Compound & Symmetry & Method & Lowest optical-branch frequency at the BZ center (negative for an imaginary mode) [cm⁻¹] & Average ε$_{∞}$ & Directionally averaged long-wavelength refractive index & Linear birefringence (e-ray index minus o-ray index) \\
\hline
LiLaTe2 & R-3m & GGA-PBEsol & 90.25 & 8.790 & 2.965 & -0.153 \\